SevenNet-l3i5 (machine-learned potential) gives B substituting for N (site 2 of 3) in HfZrTiN3 (C2) (1 in 15) a substitutional energy of 2.01 eV.
PBE predicts that a neutral vacancy on the S sublattice (VS) in germanium disulfide (GeS<sub>2</sub>) (I-42d) (24-atom cell, Ge-rich growth conditions) has a ΔE<sub>f</sub> of 0.83 eV.
r²SCAN predicts that the (101) rutile magnesium fluoride surface (P4<sub>2</sub>/mnm) (t<sub>film</sub> = 5.2 Å) has an electron affinity χ of 1.86 eV.
r²SCAN+rVV10 predicts that Ti5C2N3 (R-3m) has a mean density of states in a window of roughly ±0.4 eV centred on E<sub>F</sub> of 0.320 states/eV per atom.
PBEsol gives a (0001)-oriented surface of Ti<sub>3</sub>N<sub>2</sub> (titanium nitride) (R-3c) (t<sub>film</sub> = 4.8 Å) a mean density of states in a window of roughly ±0.2 eV centred on E<sub>F</sub> of 1.098 states/eV per atom.
LDA predicts that a neutral Cu vacancy in Be3Cu (C2/m) (24-atom cell, Cu-rich) has a ΔE<sub>f</sub> of 1.52 eV.
LDA gives a neutral vacancy on the O sublattice (VO) in alpha-quartz germanium dioxide (27-atom cell, Ge-rich growth conditions) (remark: doubtful: it includes the strain energy of another functional's geometry) a ΔE<sub>f</sub> of 0.77 eV.
HSE06 predicts that a neutral O interstitial in LiCu3O2 (R-3m) (24-atom cell) has a calculated max. energy gap near E<sub>F</sub> of 1.096 eV and a calculated energy of the lowest unoccupied state relative to the highest occupied state of 0.655 eV.